We ran PBEsol on HSE06 geometries on the point defect W_Hf in ordered Hf0.5Zr0.5O2 (No. 7) (polar orthorhombic phase, Hf and Zr in alternate (001) planes, charge -1, spin 3/2, about C1 symmetry, nucleus: Zr with 7 O at 2.05 to 2.24 Å, 3.41 Å from the atom with the most spin) and found that its integrated spin magnetization in the atom's Voronoi volume is 0.016 electrons.